Computed values

crystal; space group; case; method; remark; vacuum work function [eV]
InAg4Au (11-20) surface; P3m1; t_film = 7.4 Å; DFT-r2SCAN; -; 4.22
NbTiO4 (110) surface; I41md; t_film = 4.7 Å; DFT (LDA); -; 4.41
GaNi3Mn; -; thin film exposing the (110) face, about 8 Å thick, orientation given in the ordered crystal's axes, with gold in place of the outermost nickel; HISS; doubtful; 4.47
Rh2MgCa2 (100) surface; P4/mbm; t_film = 10.4 Å; DFT-PBEsol; -; 3.04
Sc5GeS5 (010) surface; C2/m; t_film = 7.8 Å; DFT-r2SCAN; -; 3.65
BaMgAu2Zn; -; (100) film, about 9 Å thick, with Ag for the outermost Au; HISS; -; 3.31
Ti3IrO; Cmcm; (110) surface, 8.6 Å film; HSE12s; doubtful: the cells may differ in a second way, such as a distortion that only some of them made, so their differences needn't come from the stated change; 3.03
Ni3Pd2PtFe4 (110) surface; P4mm; t_film = 3.7 Å; DFT-PBEsol; -; 4.89
Ba2SrCa; R3m; (11-20) surface, 8.3 Å film; r2SCAN+SOC; -; 2.40
MnIr3; Pm-3m; (111) surface, 8.7 Å film; DFT-PBEsol; -; 5.44
beta-Nb2C (11-20) surface; -; t_film = 5.4 Å; r2SCAN+SOC; -; 3.34
NbScSi (100) surface; P4/nmm; t_film = 3.8 Å; DFT-PBEsol; -; 3.40
YNi4ZnSn2; R-3m; (11-20) surface, 10.5 Å film; HISS; -; 4.45
CuAg5 (010) surface; Cm; t_film = 4.2 Å; DFT-r2SCAN; doubtful; 4.32
Cu2Ni (0001) surface; P-3m1; t_film = 18.4 Å; DFT (LDA); -; 5.25
Au6Pd2Cr (001) surface; C2/m; t_film = 12.1 Å; DFT-r2SCAN; not the ground state; 5.10
PdMgSr (100) surface; Pnma; t_film = 7.5 Å; DFT-HSE06; -; 3.54
In5Te2SeS2 (11-20) surface; R-3m; t_film = 8.3 Å; HSE03; -; 4.31
PdCuIn4; I422; (100) surface, 9.9 Å film; DFT-r2SCAN; -; 3.85
AlWTi2 (110) surface; P4/mmm; t_film = 6.8 Å; DFT (LDA); -; 4.79
Ti3PN (110) surface; Cmcm; t_film = 12.1 Å; DFT-PBEsol; -; 3.74
Al4CuPt (100) surface; C2/m; t_film = 6.7 Å; DFT-HSE06; -; 4.24
BiSn3Cu2Au2 (11-20) surface; P3m1; t_film = 10.7 Å; BEEF-vdW; -; 4.48
CuPd2La2 (100) surface; Immm; t_film = 4.5 Å; HISS+SOC; -; 2.89
Ca3Sr2Ba2 (010) surface; P-1; t_film = 17.0 Å; DFT-r2SCAN; -; 2.66
Mo4V (010) surface; C2/m; t_film = 4.4 Å; r2SCAN+SOC; -; 4.50
Ag4ScY (101) surface; P4/mmm; t_film = 10.0 Å; DFT-PBEsol; -; 4.29
Pt2TiScCa (100) surface; I-4m2; t_film = 8.7 Å; rev-vdW-DF2; -; 3.43
Ta2Mo3; P4/mmm; (110) surface, 9.0 Å film; DFT-r2SCAN; -; 4.58
Ta2CN (11-20) surface; P3m1; t_film = 8.1 Å; DFT-r2SCAN; -; 4.17
Fe3B4 (010) surface; Immm; t_film = 7.4 Å; DFT-HSE06; doubtful; 5.08
PtSn4-type Sn4Ir (010) surface; -; t_film = 11.5 Å; DFT-PBEsol; -; 4.25